DFT results

a Ga dangling bond backed by two As atoms and one O atom near the Al2O3 interface with the cation-terminated (001) face of In0.5Ga0.5As (0.5 Å into the In0.5Ga0.5As from interface 1, the upper cation-terminated (001) face of In0.5Ga0.5As against Al2O3, total charge 0, reaction: Ga• + HCl → Ga-Cl + H) was studied in RPBE (remark: one path at one site in one model; an end point may not be fully relaxed; not checked against measurements), where its total-energy change from separated reactants to separated products equals 1.16 eV.
Within r²SCAN, a Si dangling bond (backed by two O and one Ge) near the interface of SiO2 on Ge(001) (1.1 Å into the amorphous SiO2 from interface 2, total charge 0, reaction: Si• + H2 → Si-H + H) (remark: one path at one site in one model; the bonds that change differ from those named; an end point may not be fully relaxed; the same calculation in HSE06 missed its lab check) is found to have a total-energy change from separated reactants to separated products of 0.90 eV.
Within HISS, a Si dangling bond (two Si and one O back bonds) near the interface of La-doped HfO2/SiO2/Si(001) (0.4 Å into the Si from interface 4, the lower (001) face of Si against SiO2, total charge 0, reaction: Si• + H2 → Si-H + H) (remark: one path at one site in one model; the same calculation in HSE06 missed its lab check) is found to have a total-energy change from separated reactants to separated products of 0.81 eV.
Within HSE06, Ge_2O≡Ge dangling bond near the Ge(001)/HfO2 interface (0.4 Å into the Ge from interface 2, the lower (001) face of Ge against HfO2, total charge 0, reaction: Ge• + H2 → Ge-H + H) (remark: one path at one site in one model; not checked against measurements) is found to have a total-energy change from separated reactants to separated products of 1.50 eV.